hybrid DFT (HSE06) run on triclinic sodium lithium carbonate [P1], (011)-oriented surface, top layer Li, then Li2O, from the bulk band edges finished: electron affinity = 0.11 eV
r2SCAN with HSE06 band edges run on Ca4LaO(BO3)3 [Cm], B vacancy, site 4b at 0.31 0.2 0.76 (remark: further charges may be stable) finished: unpaired electrons (charge +2) = 1, unpaired electrons (charge +1) = 0.00, unpaired electrons (charge -1) = 0.00, unpaired electrons (charge -3) = 0.00
DFT (r2SCAN) run on LaMgNiSn2 [P4/nmm], (001) surface, ending in half a plane of Mg over Sn finished: surface energy = 1.30 J/m²
hybrid DFT (HSE06) run on monoclinic HfO2 [P21/c], C on O's site next to S on O's site (remark: the host may rearrange around C_O–S_O(+8); C_O–S_O(+8) may not be converged; the host may rearrange around C_O(+6); C_O(+6) may not be converged; a level of C_O–S_O may be missing) finished: binding energy (positive if they attract) (C_O(+6) + S_O(+2) → C_O–S_O(+8)) = -1.04 eV
r2SCAN with HSE06 band edges run on Zn2MoO4(TeO3) [P21], Al on Zn's site, site 2a at 0.02 0 0.26 finished: unpaired electrons (charge +1) = 0.00, unpaired electrons (charge 0) = 1, unpaired electrons (charge -1) = 0.00
hybrid DFT (HSE06) run on indium monophosphide, migration of the ruthenium interstitial, 1+ charge state, unpaired electrons: 3 (remark: The search reached its limit of time before it had tried every likely hop, so a lower path is likelier than usual) finished: migration barrier (in all three dimensions) = 0.58 eV
r2SCAN with HSE06 band edges run on wolframite-type ScTaO4 [P2/c], interstitial Ta, in the growth that favours it most finished: formation energy with Fermi level at valence band top (charge -1) = 8.68 eV, formation energy with Fermi level at valence band top (charge -2) = 13.91 eV, formation energy with Fermi level at valence band top (charge -3) = 19.26 eV
hybrid DFT (HSE06) run on double perovskite Ca2CrTaO6, (10-1)-oriented surface, top layer 2 O, then O, from the bulk band edges finished: electron affinity = 2.20 eV